Relaxed structures from a DFT study of Al on Si's site at the Si core of the basal 90° Shockley partial in SiC (P63mc)

They can include metastable forms and reference structures, such as a clean host or a free molecule. Learned potentials proposed many of the starting structures, and made any amorphous part.

The defect in the dipole's cell (AlC448Si447, net moment 1 μB), relaxed in r2SCAN:
896
Lattice="19.5304 -20.1947 -1.4829 17.7455 20.1947 1.5496 0 0 12.3107" pbc="T T T"
C 7.011 -2.978 -0.084
C 28.104 -2.645 -0.065
Si 5.333 -2.253 -0.104
C 19.104 -17.969 -0.035
Si 20.902 -17.346 -0.035
C 20.984 -15.451 -0.011
C 15.693 -15.417 -0.013
Si 17.466 -14.798 -0.008
Si 22.777 -14.827 -0.004
C 17.5 -12.905 0.013
C 22.814 -12.922 0.022
Si 15.737 -12.273 0.015
Si 21.042 -12.287 0.021
Si 26.389 -12.314 0.046
C 10.428 -10.413 0.024
C 15.735 -10.395 0.033
C 21.051 -10.392 0.04
Si 13.963 -9.777 0.034
Si 19.272 -9.76 0.041
Si 24.618 -9.75 0.049
C 8.647 -7.95 0.005
Si 10.419 -7.355 0.038
C 31.813 -5.321 0.023
Si 6.934 -4.851 -0.032
Si 28.168 -4.57 0.03
C 33.75 -2.809 -0.017
Si 31.972 -2.162 -0.005
C 26.398 -10.397 0.052
C 13.94 -7.899 0.052
C 19.248 -7.864 0.06
C 24.611 -7.835 0.064
C 29.971 -7.824 0.053
Si 15.695 -7.258 0.061
Si 21.02 -7.232 0.065
Si 26.396 -7.181 0.066
C 10.411 -5.507 0.062
C 15.643 -5.374 0.085
C 20.965 -5.34 0.086
C 26.374 -5.267 0.079
Si 12.138 -4.818 0.085
Si 17.391 -4.728 0.09
Si 22.735 -4.697 0.093
C 12.083 -2.933 0.133
C 17.276 -2.835 0.114
C 22.619 -2.801 0.121
Si 15.481 -2.219 0.124
Si 20.794 -2.191 0.117
Si 26.254 -2.115 0.111
C 20.584 -0.305 0.135
Si 18.774 0.322 0.127
Si 10.32 -2.406 0.157
C 15.257 -0.333 0.152
Si 13.428 0.279 0.198
Si 24.069 0.378 0.181
C 25.932 -0.224 0.282
C 9.897 -0.573 0.453
C 8.31 -0.558 1.101
C 29.659 -0.127 1.321
C 4.438 -2.875 1.447
Si 7.89 -2.39 1.442
C 2.931 -0.318 1.411
Si 4.759 0.293 1.365
Si 31.432 0.404 1.439
C 4.938 2.184 1.429
Si 6.778 2.768 1.438
Si 18.247 -17.332 1.508
C 23.657 -15.472 1.531
C 18.33 -15.44 1.527
Si 14.836 -14.772 1.53
Si 20.111 -14.812 1.532
Si 7.766 -7.349 1.538
C 7.779 -5.494 1.521
C 31.092 -2.783 1.534
Si 2.713 -2.214 1.45
Si 34.671 -2.188 1.526
Al 29.199 -2.084 1.518
C 34.879 -0.29 1.489
Si 36.683 0.333 1.5
C 31.598 2.293 1.503
Si 33.368 2.891 1.515
Si 28.167 3.03 1.543
C 6.82 4.676 1.494
C 28.179 4.875 1.544
Si 29.95 5.457 1.544
Si 10.428 10.441 1.545
C 15.8 12.31 1.53
C 21.1 12.283 1.534
Si 17.583 12.932 1.527
Si 22.871 12.888 1.535
Si 12.24 12.976 1.527
C 17.644 14.825 1.505
C 22.908 14.764 1.511
Si 14.097 15.488 1.501
Si 19.434 15.452 1.5
C 19.556 17.35 1.469
Si 17.811 17.995 1.469
C 14.857 -12.891 1.55
C 20.151 -12.913 1.555
C 25.488 -12.946 1.577
Si 13.092 -12.268 1.552
Si 18.384 -12.282 1.556
Si 23.712 -12.296 1.567
C 13.087 -10.403 1.568
C 18.387 -10.393 1.576
C 23.723 -10.392 1.583
Si 11.313 -9.804 1.566
Si 16.613 -9.763 1.577
Si 21.941 -9.756 1.583
Si 27.291 -9.745 1.594
C 11.301 -7.943 1.577
C 16.586 -7.874 1.596
C 21.925 -7.852 1.601
C 27.295 -7.819 1.601
Si 13.053 -7.296 1.593
Si 18.35 -7.243 1.602
Si 23.705 -7.213 1.606
Si 29.079 -7.158 1.591
C 13.018 -5.423 1.62
C 18.293 -5.355 1.624
C 23.66 -5.313 1.625
C 29.09 -5.224 1.58
Si 9.541 -4.916 1.602
Si 14.751 -4.751 1.629
Si 20.052 -4.715 1.63
Si 25.444 -4.652 1.628
Si 30.937 -4.646 1.565
C 10.511 2.085 1.649
C 15.941 2.202 1.649
C 21.256 2.228 1.642
C 26.438 2.385 1.641
Si 12.305 2.77 1.647
Si 17.703 2.837 1.638
Si 22.992 2.876 1.644
C 12.238 4.672 1.604
C 17.616 4.726 1.61
C 22.925 4.759 1.607
Si 8.627 5.288 1.561
Si 14.021 5.332 1.603
Si 19.38 5.365 1.606
Si 24.666 5.431 1.595
C 8.636 7.219 1.555
C 13.992 7.239 1.578
C 19.34 7.257 1.582
C 24.645 7.3 1.576
C 29.954 7.324 1.56
Si 12.204 7.866 1.57
Si 17.558 7.88 1.578
Si 22.869 7.895 1.578
Si 28.18 7.925 1.563
C 12.206 9.778 1.551
C 17.551 9.771 1.557
C 22.857 9.766 1.562
Si 15.775 10.408 1.551
Si 21.088 10.397 1.556
Si 26.397 10.382 1.566
C 9.557 -3.086 1.667
C 14.651 -2.859 1.661
C 19.933 -2.822 1.652
C 25.355 -2.747 1.659
Si 12.867 -2.259 1.681
Si 18.126 -2.203 1.654
Si 23.499 -2.168 1.661
C 17.924 -0.317 1.667
C 23.25 -0.282 1.706
Si 16.108 0.309 1.681
Si 21.432 0.338 1.672
C 12.578 -0.377 1.764
Si 10.706 0.187 1.892
Si 26.653 0.539 1.9
Si 7.492 0.208 2.748
Si 28.859 0.553 2.817
C 5.62 -0.359 2.875
C 19.104 -17.969 3.044
Si 20.902 -17.346 3.043
Si 6.934 -4.851 3.045
C 7.011 -2.978 2.994
Si 5.333 -2.253 2.974
Si 31.98 -2.162 3.046
C 32.247 -0.262 2.985
Si 2.072 0.321 2.959
Si 34.04 0.349 3.027
C 7.686 2.105 2.968
C 2.241 2.213 2.982
Si 4.056 2.826 2.976
Si 5.93 5.332 3.034
C 14.975 14.843 3.045
C 20.289 14.808 3.044
Si 22.069 15.423 3.041
Si 16.777 15.466 3.041
C 16.899 17.364 3.015
C 20.984 -15.451 3.067
C 15.69 -15.423 3.064
Si 17.464 -14.801 3.069
Si 22.777 -14.827 3.074
C 17.499 -12.907 3.091
C 22.814 -12.922 3.1
Si 15.737 -12.274 3.093
Si 21.042 -12.287 3.098
Si 26.389 -12.314 3.123
C 10.428 -10.413 3.102
C 15.735 -10.395 3.111
C 21.051 -10.392 3.118
C 26.398 -10.397 3.129
Si 13.963 -9.777 3.111
Si 19.272 -9.76 3.119
Si 24.618 -9.75 3.127
C 8.647 -7.95 3.083
C 13.94 -7.899 3.129
C 19.248 -7.864 3.138
C 24.611 -7.835 3.142
C 29.972 -7.825 3.129
Si 10.419 -7.355 3.115
Si 15.695 -7.258 3.138
Si 21.02 -7.232 3.143
Si 26.395 -7.18 3.143
C 10.411 -5.507 3.14
C 31.815 -5.323 3.109
Si 28.164 -4.566 3.126
C 33.756 -2.81 3.083
C 34.209 2.242 3.05
C 29.012 2.406 3.055
Si 9.545 2.693 3.139
Si 30.772 2.95 3.051
C 9.528 4.626 3.118
C 14.937 4.71 3.148
C 20.278 4.736 3.148
C 25.547 4.832 3.135
C 30.814 4.823 3.075
Si 11.321 5.297 3.133
Si 16.71 5.354 3.144
Si 22.032 5.382 3.143
Si 27.301 5.471 3.094
C 11.311 7.22 3.111
C 16.672 7.252 3.12
C 21.997 7.267 3.12
C 27.295 7.33 3.101
Si 9.53 7.867 3.095
Si 14.884 7.874 3.114
Si 20.22 7.884 3.117
Si 25.52 7.915 3.112
C 9.536 9.788 3.083
C 14.882 9.772 3.093
C 20.208 9.767 3.098
C 25.51 9.774 3.105
Si 13.104 10.418 3.087
Si 18.437 10.404 3.092
Si 23.737 10.387 3.098
C 13.126 12.328 3.07
C 18.457 12.3 3.07
C 23.739 12.26 3.079
Si 14.918 12.947 3.066
Si 20.233 12.919 3.068
C 15.643 -5.374 3.163
C 20.965 -5.34 3.164
C 26.372 -5.267 3.158
Si 12.138 -4.818 3.163
Si 17.391 -4.727 3.168
Si 22.735 -4.696 3.17
C 12.084 -2.933 3.21
C 17.277 -2.835 3.191
C 22.621 -2.8 3.196
C 28.098 -2.637 3.157
Si 10.32 -2.406 3.234
Si 15.481 -2.219 3.202
Si 20.796 -2.19 3.192
Si 26.233 -2.1 3.222
C 15.257 -0.333 3.229
C 20.587 -0.304 3.207
Si 18.775 0.322 3.202
C 13.247 2.171 3.199
C 18.609 2.215 3.18
C 23.871 2.258 3.188
Si 15.021 2.818 3.183
Si 20.36 2.85 3.177
Si 25.572 2.97 3.176
Si 13.428 0.279 3.275
Si 24.059 0.365 3.27
C 25.848 -0.229 3.375
C 9.897 -0.573 3.531
C 8.31 -0.558 4.178
C 29.623 -0.2 4.389
Si 4.758 0.293 4.443
C 4.437 -2.875 4.526
Si 7.89 -2.39 4.519
Si 2.713 -2.214 4.529
C 2.93 -0.318 4.49
Si 31.414 0.38 4.506
C 4.938 2.184 4.507
Si 6.778 2.768 4.516
C 19.556 17.35 4.547
Si 17.812 17.995 4.549
C 18.006 19.892 4.522
Si 18.245 -17.333 4.585
C 23.657 -15.472 4.609
C 18.328 -15.441 4.605
Si 14.834 -14.775 4.606
Si 20.11 -14.812 4.61
C 14.857 -12.893 4.628
C 20.15 -12.913 4.633
Si 13.092 -12.269 4.629
Si 18.383 -12.283 4.634
Si 23.712 -12.296 4.645
C 13.087 -10.404 4.646
Si 11.313 -9.804 4.644
Si 7.766 -7.349 4.616
C 7.779 -5.494 4.599
Si 30.921 -4.662 4.639
C 30.994 -2.761 4.605
Si 34.676 -2.187 4.607
Si 29.186 -2.067 4.578
C 34.883 -0.29 4.572
Si 36.684 0.333 4.58
C 31.589 2.274 4.579
Si 33.362 2.882 4.591
Si 28.168 3.026 4.607
C 6.82 4.676 4.572
C 28.179 4.874 4.622
Si 8.627 5.288 4.639
Si 29.949 5.455 4.619
C 8.636 7.219 4.633
C 29.954 7.323 4.638
Si 12.204 7.866 4.647
Si 28.18 7.925 4.641
C 12.206 9.778 4.628
C 17.551 9.771 4.634
C 22.856 9.767 4.64
Si 10.429 10.441 4.621
Si 15.775 10.408 4.628
Si 21.088 10.398 4.633
Si 26.397 10.382 4.643
C 15.8 12.31 4.608
C 21.099 12.284 4.612
Si 17.583 12.932 4.605
Si 22.87 12.888 4.613
Si 12.241 12.975 4.607
C 17.644 14.825 4.583
C 22.908 14.764 4.589
Si 14.099 15.487 4.583
Si 19.434 15.452 4.578
C 25.488 -12.946 4.655
C 18.387 -10.394 4.653
C 23.723 -10.391 4.661
Si 16.613 -9.764 4.654
Si 21.941 -9.756 4.661
Si 27.291 -9.747 4.672
C 11.301 -7.943 4.655
C 16.586 -7.874 4.674
C 21.925 -7.853 4.679
C 27.294 -7.821 4.678
Si 13.053 -7.296 4.67
Si 18.35 -7.243 4.68
Si 23.704 -7.212 4.683
Si 29.079 -7.17 4.668
C 13.018 -5.423 4.697
C 18.293 -5.355 4.702
C 23.658 -5.314 4.704
C 29.09 -5.243 4.658
Si 9.541 -4.916 4.68
Si 14.751 -4.751 4.706
Si 20.052 -4.715 4.707
Si 25.439 -4.65 4.706
C 9.557 -3.086 4.744
C 14.651 -2.859 4.738
C 19.934 -2.821 4.729
Si 18.126 -2.202 4.73
Si 23.483 -2.163 4.745
C 17.925 -0.316 4.743
C 10.511 2.085 4.726
C 15.94 2.202 4.726
C 21.251 2.228 4.72
C 26.434 2.388 4.714
Si 12.305 2.77 4.725
Si 17.703 2.837 4.716
Si 22.987 2.876 4.719
C 12.238 4.672 4.682
C 17.616 4.726 4.687
C 22.922 4.76 4.685
Si 14.021 5.332 4.681
Si 19.38 5.365 4.683
Si 24.663 5.433 4.671
C 13.992 7.239 4.656
C 19.34 7.257 4.66
C 24.643 7.302 4.654
Si 17.559 7.88 4.655
Si 22.869 7.895 4.656
C 25.33 -2.75 4.75
Si 12.867 -2.259 4.759
C 12.579 -0.377 4.841
C 23.219 -0.281 4.79
Si 16.109 0.309 4.758
Si 21.421 0.337 4.754
Si 10.706 0.187 4.97
Si 26.627 0.54 4.954
Si 7.492 0.208 5.825
Si 28.833 0.545 5.884
C 5.62 -0.36 5.953
Si 2.072 0.321 6.038
C 7.686 2.105 6.045
C 19.101 -17.97 6.122
Si 20.9 -17.346 6.121
C 20.983 -15.452 6.145
C 15.688 -15.424 6.142
Si 17.463 -14.801 6.147
Si 6.934 -4.851 6.123
C 7.012 -2.978 6.071
C 33.734 -2.812 6.149
Si 5.333 -2.253 6.052
Si 31.961 -2.156 6.13
C 32.236 -0.265 6.062
Si 34.034 0.348 6.103
C 2.241 2.213 6.06
C 34.205 2.239 6.128
C 29.01 2.395 6.122
Si 4.056 2.826 6.054
Si 30.769 2.944 6.123
Si 5.93 5.332 6.112
C 13.127 12.326 6.149
C 18.457 12.3 6.148
Si 14.919 12.945 6.144
Si 20.233 12.919 6.146
C 14.977 14.84 6.125
C 20.289 14.808 6.122
Si 22.069 15.423 6.119
Si 16.778 15.465 6.12
C 16.902 17.363 6.097
Si 22.776 -14.828 6.151
C 17.498 -12.908 6.169
C 22.814 -12.923 6.178
Si 15.736 -12.275 6.17
Si 21.041 -12.287 6.176
Si 26.389 -12.315 6.201
C 10.428 -10.413 6.179
C 15.735 -10.396 6.189
C 21.05 -10.392 6.195
C 26.398 -10.398 6.207
Si 13.963 -9.777 6.189
Si 19.271 -9.76 6.196
Si 24.618 -9.749 6.204
C 8.647 -7.95 6.161
C 13.94 -7.899 6.207
C 19.248 -7.864 6.216
C 24.613 -7.832 6.219
C 29.972 -7.828 6.207
Si 10.419 -7.355 6.193
Si 15.695 -7.258 6.216
Si 21.02 -7.232 6.221
Si 26.398 -7.179 6.22
C 10.412 -5.507 6.217
C 15.643 -5.374 6.241
C 20.964 -5.34 6.242
C 26.38 -5.258 6.234
C 31.812 -5.318 6.183
Si 12.138 -4.817 6.24
Si 17.391 -4.727 6.245
Si 22.733 -4.696 6.248
Si 28.179 -4.578 6.192
C 28.166 -2.603 6.172
Si 9.545 2.693 6.217
Si 25.568 2.972 6.244
C 9.528 4.626 6.196
C 14.937 4.71 6.226
C 20.277 4.737 6.227
C 25.546 4.833 6.211
C 30.813 4.818 6.151
Si 11.321 5.297 6.211
Si 16.711 5.353 6.221
Si 22.03 5.382 6.22
Si 27.3 5.471 6.168
C 11.311 7.22 6.188
C 16.672 7.251 6.198
C 21.996 7.268 6.198
C 27.294 7.33 6.178
Si 9.53 7.866 6.172
Si 14.885 7.873 6.192
Si 20.219 7.884 6.195
Si 25.519 7.915 6.189
C 9.536 9.788 6.161
C 14.883 9.772 6.171
C 20.207 9.767 6.176
C 25.51 9.775 6.183
Si 13.104 10.417 6.165
Si 18.437 10.404 6.17
Si 23.737 10.387 6.176
C 23.739 12.26 6.157
C 12.084 -2.933 6.288
C 17.277 -2.834 6.268
C 22.612 -2.801 6.278
Si 10.32 -2.406 6.312
Si 15.481 -2.218 6.279
Si 20.789 -2.189 6.272
Si 26.222 -2.085 6.282
C 15.258 -0.333 6.307
C 20.577 -0.304 6.289
Si 18.771 0.322 6.282
Si 24.044 0.367 6.34
C 13.247 2.171 6.277
C 18.607 2.215 6.259
C 23.867 2.259 6.263
Si 15.021 2.818 6.261
Si 20.357 2.851 6.254
C 25.835 -0.224 6.444
Si 13.429 0.279 6.353
C 9.898 -0.573 6.608
C 8.31 -0.558 7.256
C 29.618 -0.198 7.463
Si 4.759 0.293 7.52
C 4.439 -2.875 7.603
Si 7.89 -2.39 7.597
Si 2.715 -2.214 7.606
C 2.932 -0.318 7.567
Si 31.406 0.384 7.581
C 4.939 2.184 7.585
Si 6.778 2.768 7.593
C 6.82 4.676 7.649
C 19.556 17.35 7.626
Si 17.812 17.995 7.628
C 18.005 19.892 7.603
Si 18.243 -17.333 7.663
C 23.657 -15.472 7.686
C 18.327 -15.441 7.683
Si 14.833 -14.775 7.683
Si 20.11 -14.813 7.687
C 14.856 -12.893 7.705
C 20.15 -12.914 7.71
C 25.488 -12.946 7.732
Si 13.092 -12.269 7.706
Si 18.383 -12.283 7.711
Si 23.712 -12.296 7.722
C 13.087 -10.404 7.723
C 18.387 -10.394 7.731
C 23.724 -10.391 7.739
Si 11.313 -9.804 7.721
Si 16.613 -9.764 7.732
Si 21.941 -9.756 7.738
Si 27.291 -9.748 7.749
C 11.301 -7.943 7.732
Si 7.766 -7.349 7.693
Si 13.053 -7.296 7.748
Si 29.079 -7.173 7.745
C 7.779 -5.494 7.677
C 29.09 -5.24 7.732
Si 30.922 -4.663 7.718
C 30.994 -2.761 7.687
Si 34.663 -2.187 7.683
Si 29.202 -2.06 7.659
C 34.869 -0.291 7.652
Si 36.679 0.333 7.659
C 31.586 2.274 7.655
Si 33.36 2.882 7.667
Si 28.167 3.025 7.674
C 28.179 4.872 7.695
Si 8.627 5.288 7.716
Si 24.663 5.433 7.748
Si 29.949 5.454 7.693
C 8.636 7.219 7.71
C 13.993 7.239 7.734
C 19.34 7.257 7.738
C 24.643 7.302 7.732
C 29.954 7.322 7.715
Si 12.204 7.865 7.725
Si 17.559 7.88 7.733
Si 22.869 7.895 7.733
Si 28.18 7.925 7.718
C 12.207 9.777 7.706
C 17.551 9.771 7.712
C 22.856 9.767 7.717
Si 10.429 10.438 7.699
Si 15.776 10.408 7.706
Si 21.088 10.397 7.711
Si 26.397 10.382 7.721
C 15.8 12.309 7.686
C 21.1 12.284 7.689
Si 17.584 12.932 7.683
Si 22.871 12.888 7.69
Si 12.241 12.974 7.684
C 17.645 14.825 7.662
C 22.908 14.764 7.666
Si 14.097 15.484 7.658
Si 19.435 15.452 7.657
C 16.586 -7.875 7.752
C 21.925 -7.852 7.756
C 27.294 -7.821 7.756
Si 18.35 -7.243 7.758
Si 23.705 -7.212 7.761
C 13.018 -5.423 7.775
C 18.292 -5.355 7.78
C 23.661 -5.312 7.781
Si 9.541 -4.916 7.758
Si 14.751 -4.751 7.784
Si 20.051 -4.715 7.785
Si 25.442 -4.651 7.783
C 9.558 -3.086 7.822
C 14.651 -2.858 7.816
C 19.93 -2.821 7.808
C 25.343 -2.749 7.818
Si 12.868 -2.259 7.837
Si 18.124 -2.202 7.809
Si 23.482 -2.163 7.819
C 17.922 -0.316 7.824
Si 16.108 0.309 7.837
Si 21.416 0.337 7.832
C 10.511 2.085 7.804
C 15.94 2.202 7.805
C 21.25 2.229 7.799
C 26.431 2.392 7.784
Si 12.305 2.77 7.803
Si 17.702 2.837 7.794
Si 22.986 2.878 7.794
C 12.238 4.672 7.759
C 17.616 4.726 7.766
C 22.922 4.761 7.763
Si 14.021 5.332 7.758
Si 19.38 5.365 7.761
C 12.579 -0.377 7.919
C 23.216 -0.281 7.866
Si 10.706 0.187 8.047
Si 26.616 0.546 8.007
Si 7.493 0.208 8.903
Si 28.818 0.554 8.943
C 5.62 -0.36 9.031
C 7.012 -2.979 9.149
Si 5.334 -2.253 9.13
C 32.206 -0.264 9.148
Si 2.073 0.321 9.114
C 7.686 2.105 9.123
C 2.241 2.213 9.137
Si 4.056 2.826 9.132
C 19.103 -17.969 9.198
Si 20.901 -17.346 9.198
C 20.983 -15.452 9.222
C 15.687 -15.423 9.22
Si 17.463 -14.801 9.225
Si 22.776 -14.827 9.229
C 17.498 -12.907 9.246
Si 15.736 -12.274 9.247
C 8.647 -7.95 9.238
Si 6.934 -4.851 9.201
C 33.728 -2.808 9.228
C 28.164 -2.607 9.221
Si 31.952 -2.158 9.22
Si 34.025 0.35 9.187
C 34.2 2.24 9.207
C 29.008 2.395 9.193
Si 30.767 2.946 9.197
C 30.811 4.818 9.228
Si 5.93 5.332 9.189
Si 27.301 5.471 9.243
Si 9.53 7.865 9.25
C 9.536 9.787 9.238
C 14.882 9.772 9.249
Si 13.104 10.417 9.243
Si 18.438 10.404 9.247
C 13.126 12.328 9.226
C 18.458 12.299 9.226
C 23.739 12.26 9.234
Si 14.919 12.945 9.222
Si 20.234 12.919 9.224
C 14.975 14.842 9.202
C 20.29 14.807 9.2
Si 22.07 15.423 9.196
Si 16.777 15.466 9.196
C 16.892 17.365 9.171
C 22.814 -12.922 9.255
Si 21.041 -12.287 9.253
Si 26.389 -12.315 9.279
C 10.428 -10.414 9.257
C 15.735 -10.395 9.266
C 21.051 -10.392 9.272
C 26.398 -10.398 9.284
Si 13.962 -9.777 9.266
Si 19.272 -9.76 9.274
Si 24.618 -9.749 9.282
C 13.94 -7.899 9.285
C 19.248 -7.864 9.293
C 24.613 -7.833 9.297
C 29.972 -7.828 9.284
Si 10.419 -7.355 9.271
Si 15.695 -7.258 9.293
Si 21.02 -7.232 9.298
Si 26.398 -7.18 9.299
C 10.412 -5.507 9.295
C 15.643 -5.374 9.318
C 20.964 -5.34 9.319
C 26.379 -5.259 9.312
C 31.81 -5.316 9.262
Si 12.138 -4.817 9.318
Si 17.39 -4.727 9.323
Si 22.734 -4.696 9.326
Si 28.178 -4.582 9.268
C 17.276 -2.835 9.347
Si 20.79 -2.19 9.349
C 18.608 2.215 9.337
C 23.87 2.261 9.34
Si 9.545 2.693 9.294
Si 15.021 2.818 9.339
Si 20.359 2.851 9.333
Si 25.57 2.974 9.314
C 9.528 4.626 9.274
C 14.937 4.71 9.304
C 20.278 4.737 9.305
C 25.547 4.832 9.289
Si 11.321 5.297 9.288
Si 16.71 5.354 9.299
Si 22.031 5.383 9.298
C 11.311 7.219 9.266
C 16.672 7.252 9.275
C 21.997 7.267 9.276
C 27.295 7.329 9.255
Si 14.885 7.873 9.27
Si 20.22 7.884 9.273
Si 25.52 7.915 9.267
C 20.208 9.767 9.253
C 25.511 9.774 9.261
Si 23.737 10.387 9.253
C 12.084 -2.933 9.366
C 22.613 -2.8 9.353
Si 10.32 -2.406 9.39
Si 15.481 -2.218 9.357
Si 26.223 -2.097 9.356
C 15.257 -0.333 9.385
C 20.581 -0.304 9.37
Si 13.428 0.279 9.431
Si 18.772 0.323 9.361
Si 24.036 0.372 9.412
C 13.247 2.171 9.354
C 25.839 -0.226 9.507
C 9.898 -0.573 9.686
C 8.31 -0.558 10.334
C 2.931 -0.318 10.644
C 29.525 -0.195 10.558
Si 4.759 0.293 10.598
Si 18.246 -17.332 10.74
C 4.438 -2.875 10.68
Si 7.89 -2.39 10.675
Si 2.713 -2.214 10.683
C 34.878 -0.29 10.722
Si 36.683 0.333 10.733
Si 31.401 0.397 10.677
C 4.938 2.184 10.662
C 31.576 2.281 10.737
Si 6.778 2.768 10.671
Si 33.36 2.884 10.748
Si 28.173 3.028 10.748
C 6.82 4.676 10.727
C 17.645 14.825 10.738
C 22.908 14.764 10.744
Si 14.096 15.486 10.737
Si 19.435 15.452 10.733
C 19.556 17.349 10.701
Si 17.812 17.995 10.702
C 18.006 19.892 10.677
C 23.657 -15.472 10.764
C 18.328 -15.44 10.76
Si 14.835 -14.772 10.763
Si 20.111 -14.812 10.764
C 14.856 -12.891 10.783
C 20.151 -12.913 10.788
C 25.488 -12.946 10.81
Si 13.091 -12.269 10.785
Si 18.383 -12.282 10.789
Si 23.712 -12.296 10.8
C 13.087 -10.404 10.801
C 18.387 -10.393 10.808
C 23.724 -10.391 10.816
Si 11.313 -9.804 10.799
Si 16.613 -9.764 10.809
Si 21.941 -9.756 10.816
Si 27.29 -9.748 10.827
C 11.301 -7.943 10.81
C 16.586 -7.874 10.829
C 21.925 -7.853 10.834
C 27.294 -7.821 10.834
Si 7.766 -7.349 10.771
Si 13.053 -7.296 10.826
Si 18.35 -7.243 10.835
Si 23.704 -7.213 10.839
Si 29.079 -7.172 10.823
C 7.779 -5.494 10.754
C 29.09 -5.244 10.808
Si 9.541 -4.916 10.835
Si 30.917 -4.66 10.8
C 30.981 -2.751 10.771
Si 34.672 -2.187 10.758
Si 29.161 -2.084 10.752
C 12.238 4.672 10.837
C 17.616 4.726 10.843
C 22.924 4.761 10.841
C 28.178 4.871 10.771
Si 8.627 5.288 10.794
Si 14.021 5.332 10.836
Si 19.38 5.365 10.839
Si 24.665 5.432 10.827
Si 29.949 5.455 10.771
C 8.636 7.219 10.788
C 13.992 7.239 10.812
C 19.34 7.257 10.815
C 24.644 7.3 10.81
C 29.953 7.322 10.792
Si 12.204 7.865 10.803
Si 17.558 7.88 10.811
Si 22.869 7.895 10.811
Si 28.18 7.925 10.795
C 12.206 9.777 10.784
C 17.551 9.771 10.79
C 22.857 9.766 10.795
Si 10.429 10.438 10.777
Si 15.776 10.408 10.784
Si 21.088 10.397 10.789
Si 26.397 10.382 10.798
C 15.8 12.309 10.763
C 21.1 12.283 10.767
Si 17.584 12.932 10.76
Si 22.871 12.888 10.768
Si 12.24 12.975 10.762
C 13.018 -5.423 10.853
C 18.293 -5.355 10.857
C 23.66 -5.314 10.858
Si 14.751 -4.751 10.862
Si 20.051 -4.715 10.863
Si 25.44 -4.651 10.862
C 9.557 -3.086 10.9
C 14.651 -2.859 10.894
C 19.933 -2.821 10.886
C 25.333 -2.748 10.89
Si 12.867 -2.259 10.914
Si 18.125 -2.202 10.887
Si 23.484 -2.166 10.895
C 17.923 -0.316 10.902
C 23.234 -0.28 10.948
Si 16.108 0.309 10.915
Si 21.424 0.338 10.913
C 10.511 2.085 10.882
C 15.94 2.202 10.883
C 21.255 2.229 10.877
C 26.44 2.384 10.86
Si 12.305 2.77 10.88
Si 17.703 2.837 10.872
Si 22.99 2.879 10.874
C 12.578 -0.377 10.997
Si 26.565 0.553 11.047
Si 10.706 0.186 11.125
Si 7.492 0.208 11.981
C 5.62 -0.36 12.108
Si 28.93 0.584 12.122
C 32.232 -0.262 12.214
Si 2.073 0.321 12.192
C 7.686 2.105 12.201
C 2.241 2.213 12.214
Si 4.056 2.826 12.209
C 16.899 17.364 12.245
Si 34.035 0.349 12.256
C 34.205 2.242 12.282
C 28.998 2.417 12.276
Si 30.775 2.957 12.287
C 30.81 4.824 12.307
Si 5.93 5.332 12.267
Si 27.304 5.47 12.325
C 11.311 7.22 12.344
C 27.296 7.328 12.333
Si 9.53 7.866 12.328
Si 14.885 7.873 12.347
Si 25.52 7.914 12.345
C 9.536 9.788 12.317
C 14.882 9.772 12.326
C 20.208 9.767 12.331
C 25.511 9.774 12.338
Si 13.104 10.417 12.32
Si 18.438 10.404 12.325
Si 23.737 10.387 12.331
C 13.127 12.327 12.302
C 18.458 12.3 12.303
C 23.739 12.259 12.312
Si 14.919 12.945 12.298
Si 20.233 12.919 12.301
C 14.976 14.841 12.277
C 20.289 14.808 12.278
Si 22.07 15.423 12.274
Si 16.778 15.466 12.273
C 13.247 2.171 12.432
C 18.609 2.215 12.415
C 23.878 2.261 12.418
Si 9.545 2.693 12.372
Si 15.021 2.818 12.416
Si 20.36 2.851 12.41
Si 25.58 2.97 12.414
C 9.528 4.626 12.351
C 14.937 4.71 12.381
C 20.278 4.737 12.382
C 25.552 4.828 12.365
Si 11.321 5.297 12.366
Si 16.71 5.354 12.377
Si 22.032 5.382 12.377
C 16.672 7.252 12.353
C 21.997 7.267 12.354
Si 20.22 7.884 12.351
C 18.006 19.892 13.754
